alpha-Si3N4, Ar interstitial; HSE06 hybrid DFT (remark: the carriers may be the host's own; a lower state may be missing; a charge may not be stable; this method missed its lab check); lowest stable charge state: -2 e
2H-WSe2, substitutional Zr impurity at the W site; HSE06 hybrid DFT; lowest stable charge state: -2 e
C-type Dy2O3, Cl interstitial; DD-RSH-CAM (remark: a lower state may be missing; the guest may have taken a host atom's site; this method missed its lab check); lowest stable charge state: -1 e
4H-SiC, substitutional Cd impurity at the C site, Wyckoff 2b site, 4-fold coordinated by Si, mean neighbour distance 1.88 Å; DD-RSH-CAM (remark: a further charge may be stable; a charge may not be stable); lowest stable charge state: -2 e
cubic Y2O3 (Ia-3), Se on O's site; r²SCAN with HSE06 band edges (remark: a further charge may be stable); lowest stable charge state: 0.00 e
wurtzite AlN, substitutional As impurity at the N site; HSE06 hybrid DFT (remark: a further charge may be stable); lowest stable charge state: 0.00 e
2H-WS2 (No. 194), substitutional La impurity at the W site; r²SCAN+rVV10 with HSE06 band edges (remark: a charge may not be stable; this method missed its lab check); lowest stable charge state: -3 e
HfZrO4 (P21), F on O's site, an ordered alloy, on the 2a site with 2 Zr + 1 Hf + 1 O neighbours at a mean 2.21 Å; HSE06 hybrid DFT (remark: the carriers may be the host's own; a charge may not be stable; this method missed its lab check); lowest stable charge state: -1 e